Relaxed structures from a DFT study of interstitial P in MgZn7Se8 (F-43m)

They can include metastable forms and reference structures, such as a clean host or a free molecule. Learned potentials proposed many of the starting structures, and made any amorphous part.

A periodic cell (Mg4PSe32Zn28, net moment 1 μB), relaxed in DD-RSH-CAM with forces of up to 0.23 eV/Å left:
65
Lattice="0 11.4043 0 -11.4043 0 0 0 0 11.4043" pbc="T T T"
Se -4.293 1.396 1.385
Se -10.008 1.473 1.425
Se -7.255 4.283 1.401
Se -1.5 4.286 1.412
Se -10.049 7.154 1.361
Se -4.354 7.234 1.36
Se -7.199 10.02 1.362
Se -1.497 9.962 1.394
Zn -5.788 2.779 2.731
Zn -2.903 5.836 2.733
Zn -8.593 0.035 2.816
Zn -0.055 2.873 2.838
Zn -8.667 5.723 2.808
Zn -5.803 8.599 2.81
Zn -0.011 8.615 2.794
Zn -2.907 11.354 2.824
P -4.932 4.68 3.788
Se -1.348 1.273 4.208
Se -7.2 1.46 4.236
Se -10.03 4.269 4.244
Se -7.352 7.29 4.193
Se -1.45 7.25 4.178
Se -4.313 9.939 4.227
Se -9.994 10.007 4.227
Se -3.183 4.544 5.073
Zn -5.925 5.896 5.595
Mg -5.738 0.007 5.659
Zn -8.606 2.872 5.678
Mg -0.129 5.693 5.673
Zn -2.897 8.545 5.677
Zn -8.673 8.619 5.731
Zn -11.378 11.329 5.718
Zn -2.481 2.437 5.977
Se -9.976 1.4 7.117
Se -7.156 4.31 7.062
Se -10.037 7.137 7.114
Se -4.336 7.121 7.084
Se -7.173 9.966 7.121
Se -1.465 9.96 7.119
Se -4.29 1.39 7.178
Se -1.283 4.186 7.354
Zn -5.732 2.893 8.504
Zn -8.601 5.706 8.502
Zn -2.899 5.662 8.5
Zn -5.733 8.544 8.508
Zn -0.042 8.532 8.544
Zn -8.553 11.389 8.54
Zn -2.88 11.353 8.576
Zn -11.284 2.754 8.698
Se -7.15 1.457 9.931
Se -4.298 4.256 9.938
Se -1.495 7.118 9.936
Se -7.201 7.16 9.899
Se -9.992 9.959 9.915
Se -1.484 1.414 9.968
Se -9.965 4.311 10.013
Se -4.341 9.972 9.953
Zn -2.883 8.576 11.342
Zn -5.749 0.016 11.359
Zn -8.585 2.844 11.382
Zn -2.89 2.85 11.376
Mg -5.779 5.704 11.363
Zn -0.078 5.704 11.38
Zn -8.596 8.551 11.358
Mg -0.013 11.391 11.394

A periodic cell (Mg4PSe32Zn28, charge -3), relaxed in DD-RSH-CAM:
65
Lattice="0 11.4043 0 -11.4043 0 0 0 0 11.4043" pbc="T T T"
Zn -5.716 0.039 0.004
Zn -2.872 2.893 0.018
Zn -0.015 5.7 0.062
Mg -5.769 5.658 0.411
Se -7.508 3.907 0.978
Se -4.135 7.427 1.33
Se -10.075 1.402 1.43
Se -4.301 1.463 1.435
Se -7.143 10.009 1.404
Se -1.509 4.341 1.471
Se -9.917 7.087 1.452
Se -1.41 9.997 1.489
Zn -8.566 0.035 2.821
Zn -11.399 2.955 2.838
Zn -5.792 3.063 2.759
Zn -8.162 5.656 2.756
Zn -2.854 0.066 2.872
Zn -5.737 8.508 2.894
Zn -0.013 8.467 2.852
P -5.807 5.37 2.975
Zn -3.303 5.607 2.959
Se -7.145 1.479 4.199
Se -9.864 4.334 4.175
Se -1.532 7.102 4.209
Se -10.041 10.021 4.227
Se -1.288 1.382 4.27
Se -4.229 10.004 4.266
Se -7.312 7.5 4.471
Se -3.866 3.852 4.631
Zn -5.614 5.608 5.326
Mg -11.371 5.736 5.627
Mg -5.656 0.102 5.683
Zn -8.527 2.901 5.653
Zn -2.853 8.535 5.694
Zn -11.375 11.374 5.71
Zn -8.67 8.807 5.833
Zn -2.485 2.632 6.003
Se -7.074 4.338 7.046
Se -9.959 1.438 7.107
Se -4.308 7.077 7.051
Se -1.419 9.971 7.141
Se -9.952 7.181 7.163
Se -7.071 10.031 7.188
Se -4.219 1.439 7.269
Se -1.327 4.348 7.251
Zn -8.487 5.712 8.536
Zn -5.703 8.469 8.536
Zn -8.546 11.382 8.514
Zn -11.397 2.835 8.55
Zn -5.697 2.959 8.561
Zn -2.913 5.721 8.568
Zn -0.01 8.516 8.559
Zn -2.857 11.365 8.591
Se -7.113 1.374 9.857
Se -10.067 4.337 9.88
Se -9.95 9.942 9.932
Se -4.315 9.992 9.944
Se -1.461 1.456 9.96
Se -4.306 4.341 10.043
Se -7.096 7.096 10.019
Se -1.424 7.142 9.986
Zn -8.855 2.588 11.071
Zn -2.764 8.711 11.327
Zn -8.544 8.523 11.401
Mg -0.031 11.363 11.374

A periodic cell (Mg4PSe32Zn28, charge -2, net moment 1 μB), relaxed in DD-RSH-CAM:
65
Lattice="0 11.4043 0 -11.4043 0 0 0 0 11.4043" pbc="T T T"
Zn -11.374 5.752 0.043
Mg -5.709 5.59 0.45
Se -7.527 3.964 1.017
Se -10.078 1.391 1.419
Se -4.283 1.407 1.4
Se -1.458 4.326 1.408
Se -4.188 7.39 1.393
Se -7.154 10.017 1.378
Se -9.87 7.058 1.48
Se -1.411 9.962 1.454
Zn -5.962 2.768 2.617
Zn -8.59 0.004 2.808
Zn -2.842 0.003 2.831
Zn -11.388 2.943 2.827
Zn -2.946 5.785 2.802
Zn -11.3 8.546 2.805
Zn -8.105 5.54 2.908
Zn -5.722 8.627 2.878
P -5.674 4.958 3.13
Se -7.201 1.392 4.246
Se -1.373 1.422 4.227
Se -9.899 4.309 4.213
Se -1.386 7.258 4.201
Se -4.22 10.007 4.278
Se -10.025 10.06 4.264
Se -7.257 7.457 4.365
Se -3.565 4.606 4.817
Zn -5.767 5.713 5.442
Mg -5.713 0.011 5.71
Zn -0.028 0.016 5.697
Zn -8.558 2.874 5.675
Mg -0.043 5.705 5.654
Zn -2.85 8.521 5.708
Zn -2.67 2.689 5.838
Zn -8.668 8.722 5.789
Se -9.984 1.427 7.116
Se -7.109 4.329 7.061
Se -4.331 7.153 7.122
Se -1.432 9.993 7.133
Se -4.284 1.473 7.186
Se -9.967 7.151 7.154
Se -7.119 9.959 7.202
Se -1.381 4.269 7.256
Zn -2.878 0.009 8.535
Zn -2.914 5.722 8.546
Zn -0.015 8.531 8.544
Zn -8.571 11.365 8.506
Zn -11.403 2.831 8.566
Zn -5.718 2.961 8.567
Zn -8.486 5.737 8.559
Zn -5.708 8.494 8.614
Se -7.135 1.383 9.857
Se -10.058 4.343 9.881
Se -9.945 9.92 9.941
Se -4.294 10.022 9.945
Se -1.481 1.451 9.95
Se -4.312 4.334 10.036
Se -1.432 7.14 9.977
Se -7.065 7.059 10.064
Zn -8.864 2.602 11.083
Zn -2.801 8.665 11.331
Mg -0.046 11.353 11.345
Zn -5.726 0.023 11.373
Zn -2.884 2.886 11.395
Zn -8.546 8.482 11.398

A periodic cell (Mg4PSe32Zn28, charge +1), relaxed in HSE06:
65
Lattice="0 11.4043 0 -11.4043 0 0 0 0 11.4043" pbc="T T T"
Zn -5.701 0.005 0.038
Zn -2.858 8.519 0
Mg -5.616 5.5 0.196
Se -7.665 4.417 1.269
Se -3.957 1.421 1.432
Se -1.302 4.283 1.41
Se -10.021 7.224 1.404
Se -1.47 9.936 1.442
Se -9.97 1.383 1.454
Se -4.197 7.133 1.502
Se -7.08 9.971 1.461
P -4.705 3.463 2.247
Zn -6.79 2.852 2.848
Zn -2.627 5.808 2.815
Zn -0.016 8.592 2.849
Zn -8.653 11.262 2.837
Zn -11.354 2.832 2.86
Zn -8.745 5.835 2.928
Zn -5.659 8.527 2.869
Zn -2.715 11.315 2.993
Se -1.295 1.368 4.323
Se -9.969 4.237 4.309
Se -3.942 4.268 4.283
Se -7.093 7.08 4.263
Se -1.373 7.211 4.309
Se -9.968 9.882 4.328
Se -4.221 9.923 4.277
Se -7.411 1.275 4.416
Zn -5.692 5.652 5.688
Zn -8.489 8.503 5.742
Zn -2.838 8.532 5.749
Mg -5.664 11.379 5.718
Zn -2.706 2.695 5.789
Zn -8.653 2.853 5.835
Mg -11.378 5.717 5.77
Zn -11.335 11.322 5.769
Se -7.079 4.23 7.122
Se -4.272 7.078 7.117
Se -9.971 1.363 7.212
Se -4.221 1.415 7.175
Se -1.468 4.251 7.163
Se -9.872 7.132 7.206
Se -7.101 9.91 7.183
Se -1.401 9.932 7.166
Zn -0.016 2.841 8.506
Zn -5.66 2.825 8.568
Zn -8.45 5.699 8.591
Zn -2.858 5.692 8.58
Zn -11.357 8.518 8.576
Zn -5.688 8.496 8.602
Zn -2.838 11.349 8.568
Zn -8.493 11.351 8.587
Se -1.376 1.386 9.89
Se -10.02 4.288 9.87
Se -7.097 1.426 10.009
Se -4.2 4.192 9.965
Se -7.026 7.053 10.043
Se -1.421 7.121 9.976
Se -9.874 9.889 9.963
Se -4.273 9.982 10.021
Zn -8.747 2.761 11.257
Zn -2.634 2.879 11.294
Zn -11.343 5.725 11.37
Zn -8.452 8.503 11.396
Mg -11.38 11.325 11.378

A periodic cell (Mg4PSe32Zn28, charge +1), relaxed in DD-RSH-CAM:
65
Lattice="0 11.4043 0 -11.4043 0 0 0 0 11.4043" pbc="T T T"
Zn -2.861 8.519 -0.001
Zn -5.692 0.02 0.051
Mg -5.616 5.502 0.193
Se -7.669 4.437 1.249
Se -3.965 1.433 1.449
Se -1.295 4.283 1.41
Se -10.024 7.235 1.401
Se -1.471 9.949 1.432
Se -9.968 1.377 1.45
Se -4.205 7.125 1.498
Se -7.077 9.976 1.462
P -4.705 3.47 2.241
Zn -6.816 2.858 2.841
Zn -2.628 5.803 2.813
Zn -0.026 8.596 2.848
Zn -8.65 11.258 2.843
Zn -11.349 2.833 2.859
Zn -8.749 5.843 2.926
Zn -5.66 8.528 2.868
Zn -2.716 11.317 2.999
Se -1.286 1.366 4.324
Se -9.967 4.24 4.315
Se -3.949 4.252 4.272
Se -7.089 7.076 4.261
Se -1.368 7.2 4.318
Se -9.968 9.874 4.331
Se -4.229 9.928 4.284
Se -7.395 1.265 4.426
Zn -5.683 5.639 5.673
Zn -8.483 8.499 5.743
Zn -2.84 8.53 5.75
Mg -5.661 11.376 5.721
Zn -2.707 2.689 5.787
Zn -8.651 2.847 5.839
Mg -11.374 5.716 5.769
Zn -11.331 11.318 5.773
Se -7.075 4.23 7.118
Se -4.278 7.073 7.113
Se -9.972 1.359 7.22
Se -4.229 1.408 7.17
Se -1.469 4.261 7.15
Se -9.877 7.124 7.201
Se -7.092 9.915 7.179
Se -1.405 9.931 7.168
Zn -0.026 2.841 8.502
Zn -5.661 2.825 8.568
Zn -8.443 5.7 8.589
Zn -2.861 5.693 8.58
Zn -11.356 8.518 8.576
Zn -5.684 8.496 8.603
Zn -8.487 11.35 8.591
Zn -2.84 11.348 8.57
Se -1.372 1.377 9.901
Se -10.024 4.291 9.86
Se -7.093 1.428 10.014
Se -4.208 4.196 9.973
Se -1.423 7.121 9.976
Se -9.879 9.894 9.971
Se -4.278 9.987 10.026
Se -7.013 7.045 10.051
Zn -8.752 2.763 11.249
Zn -2.635 2.881 11.299
Zn -11.337 5.728 11.368
Zn -8.446 8.504 11.395
Mg -11.376 11.326 11.38

A periodic cell (Mg4PSe32Zn28, charge +2, atomic moments summing to 0.6 μB), relaxed in r2SCAN with forces of up to 0.13 eV/Å left:
65
Lattice="0 11.4043 0 -11.4043 0 0 0 0 11.4043" pbc="T T T"
Zn -8.561 2.85 0.048
Zn -11.376 5.633 0.043
Zn -8.54 8.516 0.023
Zn -5.732 11.39 0.04
Zn -2.681 2.675 0.141
Zn -2.891 8.634 0.1
Mg -11.351 11.334 0.058
Se -4.312 1.436 1.437
Se -7.14 4.263 1.43
Se -9.994 7.111 1.425
Se -4.253 7.124 1.43
Se -7.146 9.959 1.436
Se -9.944 1.455 1.478
Se -1.422 4.271 1.454
Se -1.446 9.943 1.508
Zn -2.865 0.014 2.813
Zn -8.575 5.686 2.847
Zn -2.883 5.701 2.848
Zn -5.736 8.503 2.82
Zn -11.374 2.848 2.866
Zn -5.735 2.871 2.862
Zn -0.001 8.518 2.879
Zn -8.567 11.387 2.864
Se -4.29 9.977 4.138
Se -1.399 1.384 4.226
Se -7.184 1.475 4.23
Se -9.982 4.262 4.275
Se -4.278 4.273 4.287
Se -7.148 7.106 4.268
Se -1.5 7.143 4.256
Se -9.983 9.957 4.273
Zn -2.949 2.655 5.553
Zn -2.811 8.721 5.558
Mg -5.763 11.358 5.642
Zn -8.551 2.873 5.68
Zn -5.74 5.678 5.688
Mg -0.07 5.697 5.727
Zn -8.592 8.51 5.689
Zn -11.382 11.393 5.684
Se -4.498 7.522 6.94
Se -9.975 1.44 7.101
Se -4.291 1.364 7.138
Se -7.133 4.276 7.143
Se -7.264 9.987 7.124
Se -1.419 10.002 7.115
Se -1.447 3.937 7.226
Se -9.99 7.13 7.165
P -3.536 4.584 7.864
Zn -8.602 0.019 8.547
Zn -5.868 2.665 8.484
Zn -8.577 5.707 8.544
Zn -2.911 6.787 8.505
Zn -11.327 8.648 8.522
Zn -5.872 8.73 8.626
Zn -2.88 11.362 8.55
Zn -11.273 2.671 8.738
Se -7.165 7.143 9.925
Se -1.437 1.334 9.982
Se -7.191 1.381 10.026
Se -4.182 3.977 9.962
Se -9.96 4.271 9.994
Se -9.898 9.939 9.966
Se -4.298 9.995 10.009
Se -1.325 7.3 10.085
Mg -5.695 5.702 11.351

A periodic cell (Mg4PSe32Zn28, atomic moments summing to 0.6 μB), relaxed in r2SCAN with forces of up to 0.11 eV/Å left:
65
Lattice="0 11.4043 0 -11.4043 0 0 0 0 11.4043" pbc="T T T"
Zn -8.542 2.841 0.022
Zn -2.826 8.494 0.043
Mg -11.398 11.393 0.01
Zn -5.727 0.021 0.068
Zn -8.583 8.524 0.056
Se -4.242 1.413 1.385
Se -1.372 4.209 1.389
Se -9.956 7.062 1.438
Se -7.12 9.938 1.445
Se -1.406 9.899 1.443
Se -9.91 1.418 1.461
Se -7.137 4.216 1.454
Se -4.221 7.097 1.466
Zn -5.731 2.731 2.789
Zn -2.823 5.599 2.808
Zn -11.352 8.518 2.828
Zn -2.803 11.403 2.768
Zn -11.362 2.811 2.853
Zn -8.503 5.674 2.872
Zn -5.673 8.507 2.86
Zn -8.549 11.357 2.878
Se -4.198 4.049 4.12
Se -4.164 9.954 4.131
Se -1.371 1.357 4.242
Se -9.898 4.201 4.236
Se -1.382 7.064 4.163
Se -7.132 1.379 4.256
Se -7.067 7.061 4.297
Se -9.946 9.906 4.286
Zn -5.577 5.463 5.539
Zn -2.74 8.505 5.583
Zn -2.812 2.731 5.682
Zn -8.518 2.801 5.696
Mg -11.38 5.624 5.703
Zn -8.513 8.494 5.742
Zn -11.384 11.33 5.695
Mg -5.68 11.266 5.707
P -3.81 6.468 6.726
Se -5.027 8.297 6.875
Se -10.009 1.427 7.102
Se -4.243 1.378 7.143
Se -1.406 4.125 7.135
Se -7.076 4.237 7.094
Se -1.407 9.91 7.122
Se -9.935 7.102 7.16
Se -7.382 10.113 7.219
Zn -5.677 2.8 8.533
Zn -8.517 5.658 8.518
Zn -2.849 11.351 8.534
Zn -11.382 2.808 8.56
Zn -2.743 5.626 8.585
Zn -11.378 8.508 8.558
Zn -8.698 0.11 8.655
Zn -5.996 8.909 8.953
Se -1.441 1.406 9.925
Se -4.216 4.202 9.925
Se -7.122 1.43 10
Se -9.943 4.246 9.957
Se -7.195 7.123 10.007
Se -1.396 7.096 9.995
Se -9.966 9.909 9.984
Se -4.231 10.043 10.123
Zn -2.823 2.814 11.367
Zn -11.369 5.657 11.394
Mg -5.663 5.656 11.396
